Q: What does r2SCAN with HSE06's shift give for amorphous As27Se35Si8Te30 (remark: a learned potential made the glass)?
A: The refractive index at 1550 nm is 3.296.

Task: estimate the r2SCAN with HSE06's shift result for amorphous Ge13Se62Te25 (remark: a learned potential made the glass).
Answer: refractive index at 1550 nm 3.073

Q: What does r2SCAN with HSE06's shift give for amorphous As15Sb40Se33Te12 (remark: a learned potential made the glass)?
A: The refractive index at 1550 nm is 4.351.

Q: What does r2SCAN with HSE06's shift give for amorphous Ga18Te50S32 (remark: a learned potential made the glass)?
A: The refractive index at 1550 nm is 4.029.